DFT results

With hybrid DFT (HSE06), we obtain for a (100)-oriented orthorhombic Ag2AsSe3 surface (space group Imm2) (9.1 Å thin film) a calculated Eg of 1.4 eV.

With DFT (r2SCAN), we obtain for Ir replacing Rh in orthorhombic MnRhSi (space group Pnma) (1 in every 8 substituted) a DOS near EF (about ±0.4 eV) of 0.316 states/eV per atom, a spin polarization near the Fermi level of -16.23 %, a total spin magnetic moment of the cell of 30.83 μB and a maximum site-projected spin moment of 3.860 μB.

Calculations on Ti replacing Zn in spinel ZnGa2O4 (space group Fd-3m) (Ti doping level: 25%) with DFT (r2SCAN) (remark: doubtful: the moment doesn't fit the electron count, so bands are partly filled on this k-mesh) yield a total spin magnetic moment of the cell of 1.708 μB and a maximum site-projected spin moment of 1.246 μB.

With hybrid DFT (HSE06), we obtain for Bi replacing Ni in hexagonal Cs2Ni3S4 (space group P6_3/mmc) (1 in every 12 substituted) (remark: doubtful: the run may have ended in a false, metastable or unconverged electronic or spin state) a calculated maximum gap around the Fermi energy of 0.906 eV, a total spin magnetic moment of the cell of 0.000 μB and a maximum site-projected spin moment of 0.000 μB.